First-principles data

Q: What does r²SCAN+rVV10 give for C14H10Cl2Fe2O4Si (C2/c)?
A: The electrons per atom (filled shells, Fe 3d) is 6.8, the band centre from the valence band top (filled shells, Fe 3d) is -1.38 eV, the electrons per atom (filled shells, H 1s) is 0.7, the band centre from the valence band top (filled shells, H 1s) is -6.44 eV, the electrons per atom (filled shells, Si 3p) is 1.9 and the band centre from the valence band top (filled shells, Si 3p) is -2.79 eV.

Q: What does r2SCAN give for Sr2Au3ZnSn4 (P-4m2, #115)?
A: The nearest neighbours (Au–Sn) is 2.68 Å, the nearest neighbours (Zn–Sn) is 2.76 Å and the nearest neighbours (Sr–Sn) is 3.51 Å.

Task: estimate the r2SCAN result for Sc3Mn2PtGe3 (Amm2, #38).
Answer: bulk modulus 108 GPa

Q: What does r2SCAN give for MgRuGe (Pnma)?
A: The permittivity at 633 nm (ε1) is -2.1 and the permittivity at 633 nm (ε2) is 19.

Q: What does r²SCAN+U give for K2TlUBr6 (C2/m)?
A: The mean Bader basin volume (K) is 24.0 Å³, the mean Bader basin volume (Tl) is 33.3 Å³, the mean Bader basin volume (U) is 22.9 Å³ and the mean Bader basin volume (Br) is 45.3 Å³.

Q: What does r²SCAN+rVV10 give for Sr7SnP6 (Ibam, #72)?
A: The mean Bader charge (Sr) is 1.42 e, the mean Bader charge (Sn) is 0.90 e and the mean Bader charge (P) is -1.81 e.

Q: What does r2SCAN give for TaNb2Mo2 (Cmcm)?
A: The states at the Fermi level per eV per atom of its element (Ta 5d) is 0.54, the states at the Fermi level per eV per atom of its element (Nb 4d) is 0.64 and the states at the Fermi level per eV per atom of its element (Mo 4d) is 0.67.

Q: What does r²SCAN+rVV10 give for Sc2O2BrCl (Pmm2)?
A: The electron mass (along b) is 0.81 m_e and the electron mass (along a) is 2.7 m_e.